Calculated properties

yttrium gallium sulfide (YGaS3) in R3c, at 0.5 GPa; PBEsol (remark: doubtful); ⟨d_NN⟩: 2.296 Å
Ti3Co3Si2Ge in P-6, +2% biaxial strain in (0001), no Poisson relaxation; PBE; ⟨d_NN⟩: 2.455 Å; distance from titanium to the closest atom in its first coordination shell: 2.592 Å; first-shell Ti bond distance (max.): 3.269 Å
Sn3Bi2 in Pn-3m, on the lattice of Cd3Bi2; PBEsol; ⟨d_NN⟩: 2.984 Å; average distance from the Sn site to its 4 nearest neighbors: 2.984 Å
tantalum vanadium tungsten nitride (Ta3VW2N6) in Pmm2, +3% biaxial strain in (001), no Poisson relaxation; r2SCAN; ⟨d_NN⟩: 2.207 Å; distance from nitrogen to the closest atom in its first coordination shell: 2.200 Å; first-shell N bond distance (max.): 2.273 Å